Simulation summary

Formula; Space group; Method; Remark; Highest zone-center phonon [cm⁻¹]
HfSn3Zr4P2 (hafnium tin zirconium phosphide); Fmmm, #69; r2SCAN; without LO-TO splitting; 499